Computed values

According to r2SCAN+rVV10, ZrO2:Si (6.25 cat%) in the monoclinic P21/c phase (Zr30Si2O64 SQS supercell, one configuration, matched to the polar phase's (111) plane at 0% biaxial strain, own lowest-energy orientation) (remark: the monoclinic phase is strongly distorted) has an average Z*_Born(Si) of 3.91 e, an average Z*_Born(Zr) of 5.35 e and an average Z*_Born(O) of -2.63 e.